Computed values

CaNH (space group Pnma)
functional: r²SCAN
m*<sub>h</sub>,a: 0.30 mₑ
hole effective mass along the b axis: 1.4 mₑ
hole effective mass along c: 3.5 mₑ

SrTaO<sub>2</sub>N (strontium tantalum oxynitride) (space group Ima2)
functional: r²SCAN
calculated lowest direct bandgap including spin-orbit interaction: 1.19 eV
lab value: SrTaO2N (I4/mcm): band gap = 2.1 eV

Co<sub>5</sub>Al<sub>2</sub>GeB<sub>2</sub> (space group P4/mbm)
functional: r²SCAN
average Bader volume per Co atom: 12.2 Å^3
average Bader volume per Al atom: 5.2 Å^3
average Bader volume per Ge atom: 12.6 Å^3
average Bader volume per B atom: 8.2 Å^3

Ni<sub>3</sub>Pt<sub>4</sub>Si (space group I4/mmm)
functional: r²SCAN
reflectivity at 450 nm: 60 %
reflectivity at 550 nm: 59 %
reflectivity at 633 nm: 63 %
reflectivity at 650 nm: 63 %

Tl<sub>3</sub>Cu<sub>2</sub>HgF<sub>9</sub> (space group P-3m1)
functional: r²SCAN
volume per atom: 15.0 Å3/atom

PbC12N4H10Br2 (space group P-1)
functional: r2SCAN+rVV10
rigidity modulus: 5.3 GPa
Young's modulus of elasticity: 13.8 GPa
lateral contraction ratio ν: 0.30
D<sub>calc</sub>: 2.51 g/cc
bulk modulus (K): 7.8 GPa
Ranganathan–Ostoja-Starzewski anisotropy index: 19

BaZnO2 (space group P3121)
functional: r²SCAN
electron density-of-states effective mass: 0.40 mₑ
N<sub>c</sub> at 300 K: 6.3e+18 per cm³
spacing of the two lowest CBs: 1.45 eV
hole effective mass: 4.0 mₑ
hole density-of-states effective mass: 4.7 mₑ
valence band effective density of states N<sub>v</sub> at 300 K: 2.6e+20 per cm³

K2NaSbCl6 (space group P21/c)
functional: r2SCAN+rVV10
average Bader volume per K atom: 21.2 Å^3
average Bader volume per Na atom: 9.0 Å^3
average Bader volume per Sb atom: 18.3 Å^3
average Bader volume per Cl atom: 34.2 Å^3

C<sub>8</sub>H<sub>13</sub>F<sub>2</sub>N<sub>3</sub>O<sub>3</sub>S (space group P2<sub>1</sub>)
functional: r2SCAN+rVV10
main component V<sub>zz</sub> of the EFG tensor at S: -26.2 ×10²¹ V/m²
η<sub>Q</sub>(S): 0.54
S quadrupolar coupling constant C<sub>Q</sub> (absolute value): 43.9 MHz
maximum sulfur nuclear quadrupole resonance (NQR) frequency: 23.0 MHz

SrV<sub>2</sub>O<sub>6</sub> (strontium metavanadate) (space group C2/c)
functional: r2SCAN with spin–orbit coupling
spin splitting ΔE<sub>VB</sub>: 0.00 meV
valence-band linear Rashba/Dresselhaus spin-splitting coefficient: 0.00 eV Å
energy separation of the spin-split conduction bands: 0.00 meV
k-linear conduction-band spin-splitting coefficient: 0.00 eV Å

Ti<sub>2</sub>W<sub>3</sub>As<sub>4</sub> (space group Cm)
functional: r²SCAN
C<sub>abs</sub>/V of a small sphere in water (400–700 nm): 13 μm²/μm³
C<sub>abs</sub>/V of a small sphere in water (700–1350 nm): 4.7 μm²/μm³

NaBi5Ta4O18 (space group Cm)
functional: r²SCAN
O 2p orbital occupancy per atom: 5.0
DOS-weighted average of E − E<sub>VBM</sub> over occupied O 2p states: -2.40 eV

AgMnF5 (space group P-1, no. 2)
functional: r2SCAN+U
Fermi-level density of states: 0.21 per eV per atom

Ag<sub>6</sub>SnBi (space group Pmm2)
functional: r²SCAN
real dielectric function ε<sub>1</sub>(633 nm): -12
ε<sub>2</sub> at 633 nm: 25

LaAu<sub>2</sub>ZnGa<sub>2</sub> (space group P-3m1)
functional: r²SCAN
NN Au–Ga separation: 2.56 Å
NN Au–Zn separation: 2.82 Å
NN La–Ga separation: 3.23 Å

Th<sub>2</sub>AlSi<sub>2</sub> (space group Immm)
functional: r²SCAN
average partial charge on thorium by Bader partitioning: 1.35 e
average partial charge on aluminum by Bader partitioning: 0.49 e
average partial charge on silicon by Bader partitioning: -1.60 e

Bi<sub>2</sub>InO<sub>6</sub> (space group P321)
functional: r²SCAN
calculated energy band gap: 0.00 eV

KEuGe2O6 (space group C2/c)
functional: r²SCAN
net magnetization: 0.60 μB per atom

CaMnB<sub>2</sub>O<sub>5</sub> (space group P2<sub>1</sub>/c)
functional: r2SCAN+U
hole effective mass along c: 2.6 mₑ
hole effective mass perpendicular to the bc plane: 44 mₑ

MgCrVO<sub>4</sub> (space group Imma)
functional: r²SCAN
mean combined spin moment of each Cr atom and the polarization it induces: 2.91 μB
mean combined spin moment of each V atom and the polarization it induces: 1.91 μB

V3MoMn2 (space group P4/mmm)
functional: r²SCAN
imaginary part of the dielectric constant due to interband transitions at 3 eV: 24
imaginary part of the dielectric constant due to interband transitions at 5 eV: 12

Na<sub>2</sub>Hg<sub>2</sub>OsO<sub>6</sub> (space group C2/m)
functional: r²SCAN
calculated smallest direct gap: 1.01 eV
calculated E<sub>g</sub> (with SOC): 1.03 eV

Y<sub>2</sub>Pt<sub>8</sub>B (space group Amm2)
functional: r²SCAN
average Bader volume per Y atom: 14.3 Å^3
average Bader volume per Pt atom: 19.2 Å^3
average Bader volume per B atom: 6.7 Å^3

CaZrAl<sub>4</sub> (space group F-43m)
functional: r²SCAN
average partial charge on calcium by Bader partitioning: 1.23 e
average partial charge on zirconium by Bader partitioning: 1.05 e
average partial charge on aluminum by Bader partitioning: -0.57 e